DFT results

Compound, System, Method, Remark, Polarisation switching barrier [meV per formula unit]
"zinc- and zirconium-codoped wurtzite GaN, with 8.33% and 8.33% of cation sites occupied, respectively", "biaxially strained (+2%) (0001) film, single Ga₄₀Zn₄Zr₄N₄₈ SQS, coherent polarization reversal through the layered hexagonal phase", HSE06 on r2SCAN+rVV10 geometries, not checked against measurements, 363.3
"strontium- and zirconium-codoped wurtzite GaN, with 4.17% and 4.17% of cation sites occupied, respectively", "zero stress, one Ga₄₄Sr₂Zr₂N₄₈ SQS supercell, best unconstrained minimum-energy path found for switching 48 f.u.", r2SCAN+rVV10, not checked against measurements, 103.0